DFT-r2SCAN predicts that the neutral tin vacancy in O2Sc2Sn [I4/mmm, no. 139] (under tin-rich conditions) has a formation energy E_f of 0.88 eV.